Computed values

compound	space group	system	functional	remark	E_surf [J/m2]
(10-12)-oriented trigonal In2TaTi3N2 surface	P3m1	-	r2SCAN	-	1.66
(0 0 1)-oriented orthorhombic Ta3O8 surface	Pmma	-	r2SCAN	-	0.69
(20-21)-oriented hexagonal molybdenum phosphide surface	-	-	r2SCAN	-	2.26
monoclinic lithium metaplumbate (Li2PbO3)	C2/c	(1 3 1) slab	r2SCAN	-	0.72
(21-30)-oriented hexagonal Sc3SiN2 surface	P63/mmc	-	r2SCAN	-	1.72
(30-31)-oriented hexagonal TlSr3N surface	P63/mmc	-	r2SCAN+rVV10	-	0.66
Al5O6(BO3)	Cmc21	(001) surface	r2SCAN+rVV10	may be polar	1.50
Heusler Co2NbAl	Fm-3m	(111) surface	r2SCAN	-	2.99
(1 0 0)-oriented orthorhombic Al3RuMn2 surface	Pmma	-	r2SCAN	-	1.80
(1 1 -1)-oriented monoclinic PtC8S4F12 surface	P21/c	-	r2SCAN+D4	-	0.09
(21-30)-oriented hexagonal Hg3Gd surface	P63/mmc	-	PBEsol	-	0.79
(1 0 0)-oriented orthorhombic V3LaO9 surface	C2221	-	r2SCAN	-	0.38
(1 0 1)-oriented defect chalcopyrite zinc gallium telluride surface	-	-	r2SCAN+rVV10	-	0.50
Au2Sb3	R-3m	(10-17) surface	r2SCAN+rVV10	perhaps lowered by a distortion	0.70
(1 -1 0)-oriented triclinic HfNa2Si2O7 surface	P-1	-	r2SCAN	-	0.92
FePd4Pt5	Cmmm	(151) surface	r2SCAN	-	1.68
(20-21)-oriented 6H-TcBaO3 surface	P63/mmc	-	r2SCAN	may be polar	1.35
(1 0 0)-oriented orthorhombic CdHg2Se2S surface	Cmc21	-	r2SCAN+rVV10	-	0.28
(1 1 4)-oriented tetragonal Mn2ScB2 surface	I4/mmm	-	r2SCAN	-	2.58
LaSiTe3	P21/c	(100) surface	r2SCAN+rVV10	-	0.44
(1 1 -1)-oriented monoclinic SnHf3O8 surface	P2	-	r2SCAN	-	1.53
(0 1 0)-oriented orthorhombic Sc3GeSe2 surface	Immm	-	r2SCAN	-	0.67
BaSrSiS4	P21/m	(10-1) surface	r2SCAN+rVV10	-	0.41
Y4GeS3	R-3m	(01-18) surface	r2SCAN	-	0.71
Au2Bi	Fd-3m	(211) surface	r2SCAN+D4	-	0.94
(10-10)-oriented hexagonal Tl3OCl surface	P63/mmc	-	r2SCAN+rVV10	-	0.22
(1 1 0)-oriented half-Heusler SnInLi surface	-	-	r2SCAN	-	0.57
FeCoAl2	P4/mmm	(112) surface	r2SCAN	-	2.29
(1 1 0)-oriented orthorhombic NiY3 surface	Pnma	-	r2SCAN	-	1.17
(1 0 0)-oriented cubic La2BaO4 surface	Fd-3m	-	r2SCAN	-	0.84
(12-31)-oriented hexagonal Ti3Se4 surface	P63/m	-	r2SCAN	-	0.68
(0 1 1)-oriented orthorhombic SnAlCuS4 surface	Imma	-	r2SCAN	-	0.54